Computed values

Rh-Cu-In compound Rh2CuIn3 in Cmmm, no. 65 by r²SCAN+rVV10 -> heat of formation -0.3 eV/atom
rubidium gold silicide RbAu3Si in R3m, no. 160 by PET-OMat-S (machine-learned potential) -> heat of formation -0.3 eV/atom
C2 S1 Zr3 in P63/mmc, no. 194 by revTPSS (remark: doubtful: it includes the strain energy of another functional's geometry) -> heat of formation -1.4 eV/atom
CsNaO2Cl in Cm by r2SCAN -> heat of formation -1.3 eV/atom
Ag2 Hg1 Pb1 S1 Te3 in Cm, no. 8 by LDA (remark: doubtful: it includes the strain energy of another functional's geometry) -> heat of formation 0.0 eV/atom
Be-Zr compound Be5Zr in P6/mmm, no. 191 by PBEsol+SOC -> heat of formation -0.2 eV/atom
ordered Sc0.625Ga0.375N in P4mm, no. 99 by PET-MAD-S 1.6 (machine-learned potential) -> heat of formation -1.4 eV/atom
Ti-Rh-Au compound Ti4RhAu in P4/mmm, no. 123 by PBEsol -> heat of formation -0.5 eV/atom